Computed values

DFT (LDA) predicts that LiAgB2S4 in I-4 has a mixing enthalpy with respect to I-42d LiBS2 and I-42d AgBS2 of -2.914 meV atom⁻¹.